DFT results

Pt2Pu (space group Fd-3m, no. 227), neutral platinum vacancy, 24-atom cell by GGA-PBEsol => mean outward displacement of first-shell atoms from the defect site -0.084 Å, maximum atomic displacement in the host lattice 0.091 Å
Hg5Cd3Se8 (space group Pm, no. 6), indium substitutional on cadmium (site 1 of 3), 1 in 6 by MS1 => calculated ε(lowest unoccupied) − ε(highest occupied) 0.000 eV
NiCu2Al (space group I-4m2) by MACE-MPA-0 (machine-learned potential) => lowest optical phonon frequency at Γ (imaginary shown as negative) 147.8 cm^-1
Ta5Ru (space group C2/m), (110) surface, 9.2 Å film by optB86b-vdW => electronic DOS in a window of about ±0.2 eV centered on the Fermi energy 0.849 states/eV per atom
MnBiS2Cl (space group Pnma), neutral S-on-Bi antisite, 40-atom cell by r²SCAN (remark: not the ground state) => calculated largest gap near E_F 0.491 eV, calculated ε(lowest unoccupied) − ε(highest occupied) 0.000 eV
RbHI2 (space group I4/mcm, no. 140) by evGW@r2SCAN => calculated band gap E_g 6.6 eV
NiBi (space group Cmcm), (100) surface, 9.2 Å film by r2SCAN+rVV10 => WF 4.5 eV
Al3Ga5As8 (space group P-4m2, no. 115), bismuth substitutional on arsenic (next to 1 Al and 3 Ga), 1 in 32 by DFT-LDA (remark: doubtful: it includes the strain energy of another functional's geometry) => substitutional energy 1.1 eV
Y8Si3Te4Se (space group R-3m, no. 166), neutral carbon in an interstitial position, 32-atom cell, from the pure elements by r2SCAN+SOC (remark: doubtful: it includes the strain energy of another functional's geometry) => defect formation energy 1.9 eV
LaIrGe, (001) film, about 10 Å thick (on the ordered crystal's own axes), with Y for the outermost La by GGA-PBEsol => average nearest-neighbor distance 2.530 Å, z_max − z_min of the atomic positions 8.294 Å, distance from a substituent to the closest unsubstituted atom of the slab 2.757 Å
InNi4Ca2Sb3 (space group C222, no. 21), barium substitutional on calcium, 1 in 6 by GGA-PBEsol => electronic DOS in a window of about ±0.4 eV centered on the Fermi energy 0.564 states/eV per atom
Mo3NbTi2(010) surface (space group Amm2, no. 38), 6.5 Å film by GGA-PBEsol => surface energy γ 2.7 J/m^2